Calculated properties

The point defect V_O in ordered Hf0.5Zr0.5O2 [Pc] (ordered alloy, lowest-energy configuration for each charge state) was studied in DFT-r2SCAN (remark: its two charges lie on unlike sites or axes; not checked against measurements), where its transition level above valence band (+2/+1) equals 2.91 eV, its pressure coefficient of the transition level's height above the valence band (+2/+1) equals -13 meV/GPa and its pressure coefficient of the transition level's depth below the conduction band (+2/+1) equals 26 meV/GPa.
a freestanding (0001)-oriented film of wurtzite AlN (P63mc, 10 cation layers thick) (clean surface) was studied in r2SCAN+rVV10 (remark: not checked against measurements), where its effective coordination number in cation layer 1 (counted from the polarization's positive face) equals 3.0, its effective coordination number in cation layer 2 (counted from the polarization's positive face) equals 4.0, its effective coordination number in cation layer 3 (counted from the polarization's positive face) equals 4.0, its effective coordination number in cation layer 4 (counted from the polarization's positive face) equals 4.0, its effective coordination number in cation layer 5 (counted from the polarization's positive face) equals 4.0 and its effective coordination number in cation layer 6 (counted from the polarization's positive face) equals 4.0.
An O atom (bonded to 2 In and 1 Ga; 3.79 Å from the defect) at interstitial H (charge +1; as a hydroxyl; nearest metals Zn at 2.4 Å, In at 2.7 Å, In at 2.9 Å, In at 2.9 Å and In at 2.9 Å) in a-InGaZnO (In:Ga:Zn = 5:1:3) was studied in HSE06 on r2SCAN geometries (remark: such values missed their lab check; a learned potential made the glass; includes a lasting rearrangement of the glass), where its quadrupole coupling C_Q of ¹⁷O equals 5.13 MHz.
Within ωB97M-V//ωB97X-D3(BJ), dissociative electron attachment to gas-phase ZrCl3Br yielding Cl⁻ and ZrCl2Br (remark: not checked against measurements) is found to have a thermochemical threshold energy at 0 K of 1.26 eV.
Within HSE06 + Boltzmann transport with a constant mean free path, A15 V3Ir (r²SCAN geometry) (remark: the same calculation in r2SCAN missed its lab check; the mean Hall coefficient's sign depends on the scattering that is assumed) is found to have an ordinary weak-field Hall coefficient at 295 K (negative if electron-like) of -1.16 ×10⁻¹⁰ m³/C.
Within RPBE//r2SCAN+rVV10, the reaction O-H* + O-Hf(NEtMe)3* → (O)2Hf(NEtMe)2* + HNEtMe (later ligand exchange; following O-H* + Hf(NEtMe)4 → O-Hf(NEtMe)3* + HNEtMe; the grafted Hf is bonded to two O and one OH of the surface) on amorphous HfO2 with 6.7 OH per nm² (1.19 nm² cell) (remark: not checked against measurements; one patch of a glass that a learned potential made; other bonds change too) is found to have a reaction energy (to the separated products) of -0.46 eV and a desorption energy of the gaseous product of 0.00 eV.
The reaction B-C + H2O → B-OH + H-C of one molecule with one B-C bond in amorphous SiBCN with 8% H (modelled as Si28B24N54C8H10) (at one 1.6 Å bond picked as typical, with the attacked B bonded to 2 N and 1 C, and the leaving C to 4 B at angles of 108°, 118° and 119° to the bond) was studied in r2SCAN on r2SCAN+rVV10 geometries (remark: not checked against measurements; the glass is a bond-switching model; this glass's gap and easiest reactions may be those of defects), where its energy of the molecule beside the bond before it reacts (relative to the free gas and the empty glass) equals -0.33 eV.
Sb on Ga's site in beta-Ga2O3 [C2/m] (octahedral Ga site, charge +2, no free-carrier scattering, averaged over directions) was studied in r2SCAN + T-matrix and Boltzmann transport (remark: this method missed its lab check on dopants that give free carriers; the defect's scattering is probably a little low), where its lattice thermal conductivity at 300 K (1e17 defects/cm³) equals 18.7 W/(m K), its lattice thermal conductivity at 300 K (1e18 defects/cm³) equals 18.7 W/(m K), its lattice thermal conductivity at 300 K (1e19 defects/cm³) equals 18.5 W/(m K), its lattice thermal conductivity at 300 K (1e20 defects/cm³) equals 17.0 W/(m K) and its lattice thermal conductivity at 300 K (1e21 defects/cm³) equals 11.2 W/(m K).
the reaction Al(CH3CH(CH2)CH3)2(dmap)* → Al(CH3CH(CH2)CH3)2* + dmap* on Al-terminated θ-CuAl2(001) (dmap: 1-dimethylamino-2-propoxide) was studied in RPBE//rev-vdW-DF2 (remark: the barrier may be too low, as DFT didn't follow the whole path; DFT didn't follow the whole path; the reactant is unbound in this method, so this means little), where its activation barrier from the adsorbed reactant equals 0.56 eV.
the reaction Co(tmeda)Cl2* + Si* → Co(tmeda)Cl* + SiCl* on Co/Si-terminated CoSi(100) (tmeda: tetramethylethylenediamine) was studied in harmonic transition-state theory on RPBE//rev-vdW-DF2, where its log10 of the forward rate constant in s⁻¹ (200 °C, per site at unit coverages) equals 9.6, its log10 of the forward rate constant in s⁻¹ (300 °C, per site at unit coverages) equals 10.2, its log10 of the forward rate constant in s⁻¹ (400 °C, per site at unit coverages) equals 10.6 and its log10 of the backward rate constant in s⁻¹ (300 °C, per site at unit coverages) equals 10.7.
Ge-substituted InGaZnO4 (R3m, 25% of the In sublattice, 3.1×10²¹ cm⁻³) (layered Ga/Zn ordering, periodically repeated neutral impurities, r2SCAN lattice of the pure host crystal, spin-orbit coupling not included) was studied in LAK on r2SCAN geometries (remark: the same calculation in HSE06 missed its lab check), where its optical effective mass along c (undoped host with as many electrons in rigid bands) equals 0.960 m_e and its optical effective mass perpendicular to c (undoped host with as many electrons in rigid bands) equals 0.555 m_e.
An O atom (bonded to 2 In and 1 Zn at 1.88 to 2.05 Å) in amorphous InGaZnO4 generated with a cooling rate of 3 K/ps (defect-free quenched configuration #4) was studied in LAK on r2SCAN geometries (remark: such values missed their lab check; a learned potential made the glass), where its quadrupole coupling C_Q of ¹⁷O equals 4.70 MHz.